| formula | space group | method | result |
|---|---|---|---|
| BaFe(BO3)2 | #2 | r2SCAN+U | electron effective mass at 13° from [10−1] 4.3 m0; electron effective mass at 16° from the b axis 5.7 m0; electron effective mass at 22° from [111] 15 m0 |
| Tl3Pm2TmSe6 | #12 | r2SCAN+rVV10 | electron m* at 3° relative to the a axis 0.52 m0; b-axis electron effective mass 0.69 m0; electron effective mass at 3° from the normal to the ab plane 4.0 m0 |
| Mg2ZnMoO6 | R3 | r2SCAN meta-GGA | electron effective mass in the ab plane 1.9 m0; electron effective mass along c 16 m0 |
| Cd3SnS2F6 | #12 | r2SCAN meta-GGA | electron effective mass at 20° from [101] 0.31 m0; b-axis electron effective mass 0.32 m0; electron effective mass at 31° from [10−1] 0.39 m0 |
| NaBiZn2F8 | Cmmm | r2SCAN meta-GGA | b-axis electron effective mass 0.62 m0; electron effective mass along c 1.1 m0; electron effective mass along a 1.2 m0 |
| SrMg2V2O8 | #110 | r2SCAN meta-GGA | electron effective mass in the ab plane 16 m0; electron effective mass along c 8.0 m0 |
| TlSbO2 | C2/c | r2SCAN+rVV10 | conduction-band effective mass 9° off the bc-plane normal 0.26 m0; electron effective mass along a direction 9° from [001] 0.47 m0; b-axis electron effective mass 0.50 m0 |
| CeCdPN | #166 | r2SCAN meta-GGA | electron effective mass in the ab plane 7.0 m0; electron effective mass along c 1.7 m0 |
| DyAg5F8 | #82 | r2SCAN meta-GGA | electron effective mass in the ab plane 0.52 m0; electron effective mass along c 0.46 m0 |
| CaAg(SeO4)2 | #12 | r2SCAN meta-GGA | conduction-band effective mass 2° off the bc-plane normal 13 m0; b-axis electron effective mass 22 m0 |
| α-dysprosium(III) sulfide | - | r2SCAN meta-GGA | b-axis electron effective mass 0.35 m0; electron effective mass along c 0.39 m0; electron effective mass along a 0.42 m0 |
| EuBi2O4Br | P4/mmm | r2SCAN meta-GGA | electron effective mass in the ab plane 17 m0; electron effective mass along c 32 m0 |
| LaCoB3O7 | Cmme | r2SCAN+U | b-axis electron effective mass 4.1 m0; electron effective mass along c 4.6 m0; electron effective mass along a 5.8 m0 |
| Cs2BaPbSb2 | Pmc21 | r2SCAN+rVV10 | electron effective mass along a 0.17 m0; electron effective mass along c 2.0 m0; b-axis electron effective mass 3.0 m0 |
| KGaTe2 | C2/c | r2SCAN+rVV10 | electron m* at 8° relative to the a axis 0.31 m0; b-axis electron effective mass 0.32 m0; electron effective mass at 8° from the normal to the ab plane 1.6 m0 |
| Ba2Mg3H10 | #12 | r2SCAN meta-GGA | b-axis electron effective mass 0.55 m0; electron effective mass along a direction 9° from [001] 0.58 m0; conduction-band effective mass 9° off the bc-plane normal 1.3 m0 |